Simulation summary

When the gas-phase insertion TaH3Cp2 + GeH2 → TaH2(GeH3)Cp2 is calculated with PBE0-D3(BJ)//ωB97X-D3(BJ) (remark: the same calculation in ωB97M-V missed its lab check on activation energies), the enthalpy of activation at 298 K (singlet pathway, from separated reactants) is -100.0 kJ/mol. When inward H transport at the spin-polarized, ferromagnetic Co(0001) surface (surface → subsurface (0–2.15 Å) step for the most weakly bound of 14.7 H nm⁻² (7/cell), between the most stable sites of each, other adatoms on the surface, no tunneling) is calculated with rev-vdW-DF2 + harmonic transition-state theory (remark: not checked against measurements; the saddle leads to a state with another adatom moved), the common logarithm of the first-order rate constant (s⁻¹) at 200 °C is 4.3, the common logarithm of the first-order rate constant (s⁻¹) at 300 °C is 5.8 and the common logarithm of the first-order rate constant (s⁻¹) at 400 °C is 6.9. We ran DFT-PBEsol on the band of the O-H stretch of hydrogen-bonded OH bonded to Si (one mode per cell) at the reacting site before the step O-H* + (O)2MoCl3* → (O)3MoCl2* + HCl (earlier: MoCl5 binds at O-H and loses Cl as HCl, then the grafted group loses Cl as HCl to another O-H) on a-SiO₂ terminated by OH at an areal density of 4.1 nm⁻² (simulation cell of 1.5 nm²) (remark: such values missed their lab check in r2SCAN+rVV10; one small patch, and a learned potential made the glass) and found that its vibrational frequency in the harmonic approximation is 3370 cm-1. When a Zn atom (bonded to 4 O; to 5 O without the defect; 2.23 Å from the defect) at an O vacancy (charge +2; the missing O was bonded to 4 Zn; nearest metals Zn at 2.0 Å, Zn at 2.2 Å, Zn at 2.6 Å, Zn at 2.9 Å and Zn at 3.3 Å) in amorphous Ga-Zn oxide (Ga:Zn = 1:5) is calculated with DFT (r2SCAN) (remark: not checked against measurements; a learned potential made the glass; without the cell's charged background, about 0.2 eV higher per unit of positive charge; with the core hole its sign may differ), the initial-state chemical shift of the Zn 1s binding energy from its mean in the defect-free film is -0.22 eV and the change in the atom's initial-state Zn 1s binding energy on introducing the defect is 0.33 eV. We ran DFT (r2SCAN) on an O atom (bonded to 1 In and 2 Ga; 2.29 Å from the defect) at an O vacancy holding one H (charge -1; as H on metal; the missing O was bonded to 1 In, 1 Ga and 2 Zn; nearest metals In at 1.6 Å, Ga at 1.6 Å, Zn at 2.5 Å, Ga at 2.9 Å and Zn at 2.9 Å) in amorphous In-Ga-Zn-O (In:Ga:Zn = 1:1:2) (remark: not checked against measurements; a learned potential made the glass; metals trap two of the electrons, and in HSE06 such forms are almost never as stable as charge +1; without the cell's charged background, about 0.2 eV higher per unit of positive charge; with the core hole its sign may differ) and found that its initial-state chemical shift of the O 1s binding energy from its mean in the defect-free film is -0.34 eV and its change in the atom's initial-state O 1s binding energy on introducing the defect is -0.57 eV. When Sb substituting for Si at the coincidence interface of tetragonal MoSi2(110) with TiN(001) (one solute atom per 1.06 nm², matched at 6:12 surface cells, rotated by 1.7°, TiN strained by 2.7% and -3.8%) is calculated with DFT-PBEsol (remark: the same calculation in r2SCAN missed its lab check; an idealized interface, with no sites tried inside the TiN), the Rice-Wang strengthening energy per solute atom (positive = strengthening, negative = embrittling), solute remaining on the MoSi₂ surface is -1.29 eV. We ran hybrid DFT (HSE06) on P on C's site with added H near the SiO₂/4H-SiC(112̄0) interface (Δz = 2.1 Å into 4H-SiC from interface 1) (remark: one site in one model; shallow levels aren't counted; includes a wider rearrangement of the stack) and found that its stable charge state at the VBM of 4H-SiC is 2 e and its q at E_F = E_CBM (4H-SiC) is 0.00 e. When hydroxyl-terminated monoclinic ZrO₂(001) with 7.5 bridging OH/nm², loaded with 5.6 HF/nm² (cell area 1.07 nm²) is calculated with r2SCAN+rVV10 (remark: a lower structure may exist; a rebuilt layer, which a real surface needn't reach; from a provisional projection), the initial-state average ICOHP of the back bonds to O left unbroken, for surface Zr that gains 1 added F neighbors is -4.25 eV and the bond-averaged ICOHP for intact back bonds from surface Zr with 1 added F to neighboring O, after modification is -3.88 eV. When an N atom (bonded to 3 Si at 1.74 to 1.87 Å; 2.6 Å from the defect's centre; 1.9 Å into the amorphous Si4O5N2 from the interface) at a Si dangling bond (backed by three Si, a centre of the Pb family) with added OH (charge 0; 0.7 Å into the Si from the interface) in a stack of (001)Si/Si₄O₅N₂ structure is calculated with PBEsol ΔSCF on HSE06 geometries (remark: atoms' shifts narrowly missed their lab check; one small model of the interface), the N 1s XPS peak shift toward higher binding energy from the average position inside the amorphous Si₄O₅N₂ before the defect is introduced is 0.15 eV, the initial-state component of the N 1s binding-energy shift, referenced to the average peak position inside the pristine a-Si₄O₅N₂ is 0.84 eV and the final-state shift ΔE_FS(N 1s) vs. the mean line inside a-Si₄O₅N₂ without the defect is -0.69 eV. When manganese replacing boron in cubic boron nitride (BN) (#216) (charge +2, spin 1, about Td symmetry, nucleus: B with 4 N at 1.55 to 1.57 Å, 4.44 Å from the atom with the most spin, mean of 12 alike) is calculated with r2SCAN on HSE06 geometries (remark: in a test radical the isotropic part was over 25% off the all-electron value), the ¹¹B isotropic HFCC is 0.34 MHz and the axial part b of the boron-11 hyperfine tensor (where A∥ = a + 2b) is 0.29 MHz. We ran rev-vdW-DF2 on Al(CH₂CHCH₂)(C₂H₅)₂ adsorbate on NiAl(100), Al-terminated (remark: some starts fell apart, so it may be short-lived) and found that its shortest adsorbate-surface Al-Al bond length is 2.63 angstrom, its d(C_ads–Al_surf), shortest is 2.02 angstrom, its maximum Al–C bond distance in the adsorbate is 2.38 angstrom and its C-C bond length of the adsorbed species is 1.53 angstrom. When gaseous SeH(NEtMe) (name: (ethylmethylamido)hydridoselenium) is calculated with G0W0@ωB97X-D3(BJ)//ωB97X-D3(BJ) (remark: not checked against measurements), the binding energy of the occupied level numbered 13 from the HOMO, degenerate sets counted once is 21.3 eV, the binding energy of the occupied level numbered 14 from the HOMO, degenerate sets counted once is 22.6 eV, the binding energy of the occupied level numbered 15 from the HOMO, degenerate sets counted once is 24.2 eV and the binding energy of the occupied level numbered 16 from the HOMO, degenerate sets counted once is 28.3 eV. When the lanthanum–zirconium complex (La(Hf)–Zr(Hf)) in m-hafnium oxide (μ_tot(q = +1) = 2 μB, μ_tot(q = 0) = 1 μB) is calculated with HISS + one-dimensional multiphonon theory with HSE06 coupling (remark: the host also self-traps holes; from an extrapolated curve; near or past the s-wave limit, so it only shows fast capture; such values missed their lab check badly, and real capture can be far faster), the hole-capture cross section of the 0 charge state at 300 K, direct multiphonon process is 8e-15 cm². When an In atom (neighbours O at 2.10, 2.13, 2.14 and 2.15 Å; H at 1.85 Å; nearest metal In at 3.15 Å; 1.85 Å from the defect) at an O vacancy with one H 2.5 Å away (charge -1; as H on metal; the missing O was bonded to 4 In; the metals nearest to the vacant site are In at 1.9 Å, In at 2.0 Å, In at 2.0 Å, In at 2.4 Å and In at 3.7 Å) in amorphous In-Ga-Zn-O (In:Ga:Zn = 4:1:1) is calculated with HSE06 on r2SCAN geometries (remark: such values missed their lab check, which had only other elements; a learned potential made the glass; the structure isn't a minimum in HSE06; it may ionize in a larger cell; metals trap two of the electrons, and in HSE06 such forms are almost never as stable as charge +1; includes a lasting rearrangement of the glass; the sign means little, as η is near 1), the ¹¹⁵In nuclear quadrupole coupling constant (C_Q) is 245 MHz and the electric-field-gradient (EFG) asymmetry η is 0.94. We ran DFT-PBEsol on a single Sb adatom at a B step (with a triangular microfacet) of Rh(111) and found that its distance to the closest Rh atom at the foot of the step is 2.64 angstrom, its Bader charge at the foot of the step is 0.43 e and its absolute Hirshfeld spin moment at the foot of the step is 0.00 μB. When OH⁻ + N(CH₃)₄⁺ cleavage of the B-O bond, borosilicate glass cluster model B(OH)F-OSi(OH)₃, in water (3 more waters included explicitly, 1 mol dm⁻³ etchant with its components already associated, proceeds associatively) is calculated with r2SCAN-D4/SMD//B3LYP-D4 (remark: this method missed its lab check; the change with temperature is unreliable), the common logarithm of the transition-state theory (TST) rate per bond per second with 1 molar pre-associated etchant at 80 °C is 5.1. We ran r2SCAN+rVV10 on fluorinated anatase TiO2(101), with 5.2 terminal F and 5.2 bridging F per nm², after adsorbing 6.9 HF per nm² (1.16 nm² cell) (remark: a rebuilt layer, which a real surface needn't reach) and found that its average Bader charge on added H atoms coordinated to 1 O is 0.67 e and its mean H-O bond length for added hydrogen bonded to 1 O is 0.981 angstrom. When the nitrogen–vacancy complex (N(O)–V(In)) in monoclinic IGZO (InGaZnO₄) (#10) (Ga and Zn ordered in rows, charge -1, spin 1/2, on the In site with 6 O at a mean 2.19 Å and the O site with 1 Ga and 3 In at a mean 2.15 Å, about C1 symmetry, nucleus: O with 2 Ga at 1.88 to 1.95 Å and 2 Zn at 2.00 to 2.25 Å, 2.72 Å from the atom with the most spin) is calculated with r2SCAN on HSE06 geometries (remark: this charge is never the stable one; in a test radical the isotropic part was over 25% off the all-electron value), the ¹⁷O Fermi contact term is -16.7 MHz and the uniaxial hyperfine constant b of the oxygen-17 nucleus (A∥ = a + 2b) is -5.14 MHz. We ran r2SCAN+rVV10//rev-vdW-DF2 on C₂H₅ on the hfac-covered Ru(0001) surface (1.3 hfac nm⁻²) (1.59 nm² cell, hfac: hexafluoroacetylacetonate) (remark: the same calculation in rev-vdW-DF2 missed its lab check on clean surfaces; the clean surface's cell may differ in width) and found that its change in adsorbate binding energy from the clean surface (positive = weakened, negative = strengthened) is -0.14 eV. When an O atom (bonded to 1 In, 1 Ga and 1 Zn; 2.79 Å from the defect) at interstitial H (charge -1; as H on metal; nearest metals Ga at 1.6 Å, In at 2.6 Å, Ga at 2.7 Å, Zn at 2.7 Å and Ga at 2.8 Å) in amorphous In-Ga-Zn-O (In:Ga:Zn = 2:1:1) is calculated with HSE06 on r2SCAN geometries (remark: such values missed their lab check; a learned potential made the glass; usually not the lowest form at this charge), the ¹⁷O quadrupole coupling constant (C_Q) is 5.81 MHz. We ran DFT-PBEsol on diffusion of the pair of substitutional Cl and a vacancy on Si sites along the coincidence interface of tetragonal MoSi2(110) with Si-terminated 3C-SiC(111) (matched at 4:9 surface cells, rotated by 0.1°, SiC strained by -2% and -2.3%) (remark: the same calculation in r2SCAN missed its lab check; an idealized interface) and found that its segregation energy relative to the same defect in bulk MoSi₂ (negative = favourable) is -2.73 eV. When an In atom (bonded to 6 O at 2.09 to 2.42 Å) in non-crystalline In-Zn oxide of metal composition In:Zn = 2:1 (sample 3, generated by quenching, no defect introduced) is calculated with DFT (r2SCAN) (remark: such values missed their lab check, which had only other elements; a learned potential made the glass), the ¹¹⁵In nuclear quadrupole coupling constant (C_Q) is -204 MHz and the electric-field-gradient (EFG) asymmetry η is 0.75. We ran DFT-PBEsol on Cl_N in an amorphous HfO₂/amorphous SiO₂ stack between TiN(001) electrodes with 1.7 excess O per nm² (in the electrode's outer plane at interface 1 (with the amorphous HfO2), at a site bonded to 5 Ti, 8.6×10¹³ per cm²) (remark: one site in one model; only its sign was checked against measurements) and found that its electron barrier shift (positive for an increase in effective work function) is -0.10 eV. When a vacancy on the zinc sublattice in sphalerite zinc selenide (lowest-energy configuration for each charge state) is calculated with DD-r2SCAN (remark: not checked against measurements), the relaxation volume in charge state 0 is 0.3 Å3, the lowest (most negative or least positive) strain derivative of the formation energy among defect orientations, (001) biaxial tension, q = 0 is -36 meV/%, the biaxial strain coefficient of the defect formation energy ((001) plane, tensile positive), highest value over all orientations, charge state 0 is 70 meV/%, the strain derivative of the defect formation energy for uniaxial stress along [110] (tensile strain positive), charge state 0, minimum over defect orientations is -18 meV/% and the strain derivative of the defect formation energy for uniaxial stress along [110] (tensile strain positive), charge state 0, maximum over defect orientations is 64 meV/%. We ran HSE06 on r2SCAN+rVV10 geometries on Na in place of Zn at the 180° domain wall on (21-30) in wurtzite ZnO (an IDB* with a kink every 2½ cells, whose step moves those kinks, charge -1, one defect per 89 Å² of wall) (remark: not checked against measurements) and found that its barrier to domain-wall motion in the defect-free reference, same wall area is 0.486 eV. We ran r2SCAN+rVV10//rev-vdW-DF2 on CH₃OH* dissociation into CH₂OH* + H* on the Mo(321) surface at an acac coverage of 1.8 nm⁻² (1.67 nm² cell, acac: acetylacetonate) (remark: the same calculation in rev-vdW-DF2 missed its lab check on clean surfaces' barriers; the layer has a lower arrangement that the search missed; any barrier to entering the layer is left out) and found that its transition-state energy referenced to the vapour-phase reactant is -0.50 eV. We ran r2SCAN+rVV10 on W(NtBu)2(NMe2)2 adsorbed on a free monolayer of WS2 (coverage 0.72 per nm², intact) and found that its shortest nonbonded H···S distance between adsorbate H and surface S is 2.87 angstrom and its largest change in C–H bond distance upon adsorption is 0.011 angstrom. When gas-phase DEA of the β-diketonate compound Pt(NH₂)(acac) to neutral Pt(NH₂) plus the free acetylacetonate anion (acac: acetylacetonato) is calculated with PBE0-D3(BJ)//ωB97X-D3(BJ) (remark: not checked against measurements), the thermochemical threshold E_th(0 K) is 0.84 eV. We ran DFT (r2SCAN) on an O atom (bonded to 3 Ga; 3.49 Å from the defect) at an O vacancy holding one H (charge +1; as H on metal; the missing O was bonded to 3 Ga; nearest metals Ga at 1.6 Å, Ga at 2.8 Å, Ga at 3.0 Å, Ga at 3.1 Å and Ga at 3.3 Å) in amorphous Ga2O3 (remark: such values missed their lab check; a learned potential made the glass) and found that its ¹⁷O quadrupole coupling constant (C_Q) is 4.60 MHz and its electric-field-gradient (EFG) asymmetry η is 0.26. When the reaction 3 HfCpCl3(g) + 21/4 N2H4(g) → Hf3N4(s) + 3 CpH(g) + 3/2 H2(g) + 9/4 N2(g) + 9 HCl(g) + 2 NH3(g) is calculated with rev-vdW-DF2 (remark: this method missed its lab check, putting depositions too far uphill), the electronic reaction energy ΔE_r is 1.91 eV, the reaction free energy ΔG(T = 200 °C, p_i = 1 bar for each gas) is -5.52 eV, the reaction free energy ΔG(T = 300 °C, p_i = 1 bar for each gas) is -6.69 eV and the reaction free energy ΔG(T = 400 °C, p_i = 1 bar for each gas) is -7.88 eV. When the conversion of adsorbed CH₃CH₂OH to adsorbed CH₃CHOH plus adsorbed hydrogen on Ir(111) covered beforehand by 1.9 hfac per nm² (1.61 nm² cell, hfac: hexafluoroacetylacetonate) is calculated with harmonic transition-state theory on r2SCAN+rVV10//rev-vdW-DF2 (remark: the same calculation in rev-vdW-DF2 missed its lab check on clean surfaces' barriers; the barrier may be too high, as the path starts above the reactants' lowest state; any barrier to entering the layer is left out), the log₁₀ of the reaction probability per gas-surface collision at 300 °C, without blocking by the layer is -0.6. When the nitrogen–oxygen complex (N(P)–O(P)) in zinc blende gallium phosphide (#216) (charge 0, Cs symmetry, local vibrational mode: the 3rd highest of 5) is calculated with RPBE at r2SCAN's lattice, the harmonic vibrational frequency (64-site supercell, single k-point) is 436 cm-1.